Simulation summary

the gas-phase reaction Hf(OMe)3(OtBu) → Hf(OMe)2(OtBu) + OMe was studied in ωB97M(2)//PBE0-D3(BJ) (remark: not checked against measurements), where its DH_298 (bond dissociation enthalpy) equals 485.1 kJ mol⁻¹. the gas-phase reaction MgClI → MgCl + I was studied in ωB97M-V//PBE0-D3(BJ) (remark: not checked against measurements), where its DH_298 (bond dissociation enthalpy) equals 324.1 kJ mol⁻¹, its ΔG (298 K, 1 bar) equals 288 kJ mol⁻¹, its ΔG (500 K, 1 bar) equals 263 kJ mol⁻¹ and its ΔG (700 K, 1 bar) equals 238 kJ mol⁻¹. Within CCSD(T)//PBE0-D3(BJ), the gas-phase reaction As(CF3)Cl2 → AsCl2 + CF3 is found to have a DH_298 (bond dissociation enthalpy) of 236.7 kJ mol⁻¹. Within ωB97M(2)//PBE0-D3(BJ), the gas-phase reaction TiCl4(NMe3) → TiCl4 + NMe3 (remark: not checked against measurements) is found to have a DH_298 (bond dissociation enthalpy) of 73.8 kJ mol⁻¹. Within r2SCAN-D4//PBE0-D3(BJ), the gas-phase reaction SnF3 → SnF2 + F is found to have a DH_298 (bond dissociation enthalpy) of 275.3 kJ mol⁻¹. the gas-phase reaction VO(OiPr)3 → V(OiPr)3 + O was studied in PBE0-D3(BJ) (remark: not checked against measurements; the functionals disagree widely), where its DH_298 (bond dissociation enthalpy) equals 576.7 kJ mol⁻¹ and its ΔS of reaction at T = 298 K and p = 1 bar equals 196 J/(mol K). Within CCSD(T)//PBE0-D3(BJ), the gas-phase reaction GaH2(NH2) → GaH(NH2) + H (remark: not checked against measurements) is found to have a DH_298 (bond dissociation enthalpy) of 347.8 kJ mol⁻¹. the gas-phase reaction RhCl(CO)2 → Rh(CO)2 + Cl was studied in PBE0-D3(BJ) (remark: not checked against measurements), where its DH_298 (bond dissociation enthalpy) equals 359.6 kJ mol⁻¹ and its ΔS of reaction at T = 298 K and p = 1 bar equals 134 J/(mol K). Within CCSD(T)//PBE0-D3(BJ), the gas-phase reaction Hf(OMe)4(OMe2) → Hf(OMe)4 + Me2O (remark: not checked against measurements) is found to have a DH_298 (bond dissociation enthalpy) of 49.7 kJ mol⁻¹. the gas-phase reaction LaCp3(SMe2) → LaCp3 + Me2S was studied in ωB97M-V//PBE0-D3(BJ) (remark: not checked against measurements), where its DH_298 (bond dissociation enthalpy) equals 70.9 kJ mol⁻¹, its ΔG (298 K, 1 bar) equals 24 kJ mol⁻¹, its ΔG (500 K, 1 bar) equals -10 kJ mol⁻¹ and its ΔG (700 K, 1 bar) equals -43 kJ mol⁻¹. Within r2SCAN-D4//PBE0-D3(BJ), the gas-phase reaction SiCl2(OMe2) → SiCl2 + Me2O (remark: not checked against measurements) is found to have a DH_298 (bond dissociation enthalpy) of 65.1 kJ mol⁻¹. Within ωB97M(2)//PBE0-D3(BJ), the gas-phase reaction BiMe2(NEt2) → BiMe2 + NEt2 (remark: not checked against measurements) is found to have a DH_298 (bond dissociation enthalpy) of 182.7 kJ mol⁻¹. Within ωB97M-V//PBE0-D3(BJ), the gas-phase reaction Co(triaz)3 → Co(triaz)2 + triaz (triaz: 1,3-diisopropyltriazenido) (remark: not checked against measurements; the functionals disagree widely; a ground state's spin is unsure) is found to have a DH_298 (bond dissociation enthalpy) of 198.2 kJ mol⁻¹, a ΔG (298 K, 1 bar) of 103 kJ mol⁻¹, a ΔG (500 K, 1 bar) of 40 kJ mol⁻¹ and a ΔG (700 K, 1 bar) of -21 kJ mol⁻¹. the gas-phase reaction ZnCl(OEt) → Zn(OEt) + Cl was studied in r2SCAN-D4//PBE0-D3(BJ), where its DH_298 (bond dissociation enthalpy) equals 433.3 kJ mol⁻¹. Within r2SCAN-D4//PBE0-D3(BJ), the gas-phase reaction Ga(CF3)Cl2 → Ga(CF3)Cl + Cl (remark: not checked against measurements) is found to have a DH_298 (bond dissociation enthalpy) of 404.3 kJ mol⁻¹. the gas-phase reaction AuMe(C2H4) → AuMe + C2H4 was studied in CCSD(T)//PBE0-D3(BJ), where its DH_298 (bond dissociation enthalpy) equals 107.2 kJ mol⁻¹. the gas-phase reaction CrCp2 → CrCp + Cp was studied in PBE0-D3(BJ) (remark: not checked against measurements; a ground state's spin is unsure), where its DH_298 (bond dissociation enthalpy) equals 365.6 kJ mol⁻¹ and its ΔS of reaction at T = 298 K and p = 1 bar equals 209 J/(mol K). Within PBE0-D3(BJ), the gas-phase reaction Sn(CH2SiMe3)Cl3 → SnCl3 + CH2SiMe3 is found to have a DH_298 (bond dissociation enthalpy) of 284.6 kJ mol⁻¹ and a ΔS of reaction at T = 298 K and p = 1 bar of 200 J/(mol K). Within PBE0-D3(BJ), the gas-phase reaction GaCl2(OtBu) → GaCl(OtBu) + Cl (remark: not checked against measurements) is found to have a DH_298 (bond dissociation enthalpy) of 402.1 kJ mol⁻¹ and a ΔS of reaction at T = 298 K and p = 1 bar of 140 J/(mol K). the gas-phase reaction Ni(allyl)2 → Ni(allyl) + allyl was studied in CCSD(T)//PBE0-D3(BJ) (remark: not checked against measurements; a large T1 diagnostic; the program warned about an electronic state), where its DH_298 (bond dissociation enthalpy) equals 378.9 kJ mol⁻¹. Within r2SCAN-D4//PBE0-D3(BJ), the gas-phase reaction CrO2(OH)2 → CrO2(OH) + OH (remark: not checked against measurements) is found to have a DH_298 (bond dissociation enthalpy) of 370.5 kJ mol⁻¹. the gas-phase reaction SiF3(Me-amd) → SiF3 + Me-amd (Me-amd: N,N'-dimethylacetamidinato) was studied in ωB97M-V//PBE0-D3(BJ) (remark: not checked against measurements), where its DH_298 (bond dissociation enthalpy) equals 465.4 kJ mol⁻¹, its ΔG (298 K, 1 bar) equals 408 kJ mol⁻¹, its ΔG (500 K, 1 bar) equals 368 kJ mol⁻¹ and its ΔG (700 K, 1 bar) equals 328 kJ mol⁻¹. the gas-phase reaction GaF3(SMe2) → GaF3 + Me2S was studied in CCSD(T)//PBE0-D3(BJ), where its DH_298 (bond dissociation enthalpy) equals 127.4 kJ mol⁻¹. the gas-phase reaction PbI3 → PbI2 + I was studied in ωB97M(2)//PBE0-D3(BJ), where its DH_298 (bond dissociation enthalpy) equals 52.0 kJ mol⁻¹. Within ωB97M(2)//PBE0-D3(BJ), the gas-phase reaction MnCp(CO)2(OH2) → MnCp(CO)2 + H2O (remark: this method missed its lab check; far from the other functionals; a ground state's spin is unsure) is found to have a DH_298 (bond dissociation enthalpy) of 134.8 kJ mol⁻¹. the gas-phase reaction As(SiMe3)Cl2 → AsCl2 + SiMe3 was studied in r2SCAN-D4//PBE0-D3(BJ), where its DH_298 (bond dissociation enthalpy) equals 246.1 kJ mol⁻¹. the gas-phase reaction Te(iPr)Cl → TeCl + iPr was studied in PBE0-D3(BJ) (remark: spin-orbit coupling is treated only roughly), where its DH_298 (bond dissociation enthalpy) equals 200.0 kJ mol⁻¹ and its ΔS of reaction at T = 298 K and p = 1 bar equals 168 J/(mol K). the gas-phase reaction ZrI2 → ZrI + I was studied in PBE0-D3(BJ) (remark: not checked against measurements; a ground state's spin is unsure; spin-orbit coupling is treated only roughly), where its DH_298 (bond dissociation enthalpy) equals 367.2 kJ mol⁻¹ and its ΔS of reaction at T = 298 K and p = 1 bar equals 108 J/(mol K). Within r2SCAN-D4//PBE0-D3(BJ), the gas-phase reaction SiMe(OH)3 → Si(OH)3 + Me is found to have a DH_298 (bond dissociation enthalpy) of 373.8 kJ mol⁻¹. the gas-phase reaction TaCl4(OiPr) → TaCl4 + OiPr was studied in ωB97M-V//PBE0-D3(BJ) (remark: not checked against measurements), where its DH_298 (bond dissociation enthalpy) equals 390.4 kJ mol⁻¹, its ΔG (298 K, 1 bar) equals 336 kJ mol⁻¹, its ΔG (500 K, 1 bar) equals 296 kJ mol⁻¹ and its ΔG (700 K, 1 bar) equals 257 kJ mol⁻¹. the gas-phase reaction Zr(NMe2)4(OH2) → Zr(NMe2)4 + H2O was studied in ωB97M(2)//PBE0-D3(BJ) (remark: not checked against measurements), where its DH_298 (bond dissociation enthalpy) equals 29.8 kJ mol⁻¹. the gas-phase reaction TiI(OMe)3 → Ti(OMe)3 + I was studied in r2SCAN-D4//PBE0-D3(BJ), where its DH_298 (bond dissociation enthalpy) equals 298.9 kJ mol⁻¹.